First-principles data

[GGA-PBEsol] FeAs4 [C2/m]: volume = 17.8 Å³/atom